* sulfur atom replacing aluminum at the Σ3 [1-10](111) symmetric tilt grain boundary in NiAl of CsCl type, replacing Al at the most compressed boundary site, coverage of one solute atom per 0.57 nm²: r²SCAN (remark: not checked against measurements) energy change on moving the solute from a substitutional site in bulk NiAl to the segregation site -0.42 eV